Simulation summary

Compound; Symmetry; Method; Theoretical bandgap [eV]
Ca3P6Si4; P2_1/m; DD-r²SCANH; 1.06